Calculated properties

compound & case & functional & remark & result \\
\hline
cubic YSn$_{3}$ & averaged over orientations, single crystal with fully diffuse surfaces & r2SCAN+SOC + a Boltzmann size-effect model & not checked against measurements; its bulk resistivity comes from a calculation that missed its lab check; the phonons aren't converged & thin-film resistivity at 295 K (5 nm thick) 43.0 μΩ cm; thin-film resistivity at 295 K (10 nm thick) 38.1 μΩ cm; thin-film resistivity at 295 K (20 nm thick) 35.8 μΩ cm; thin-film resistivity at 295 K (50 nm thick) 34.5 μΩ cm \\
TiN & (001) top surface, current in that plane and perpendicular to [110], single crystal with fully diffuse surfaces & r2SCAN + a Boltzmann size-effect model & not checked against measurements; its bulk resistivity comes from a calculation that missed its lab check & thin-film resistivity at 295 K (5 nm thick) 20.0 μΩ cm; thin-film resistivity at 295 K (10 nm thick) 18.2 μΩ cm; thin-film resistivity at 295 K (20 nm thick) 17.3 μΩ cm \\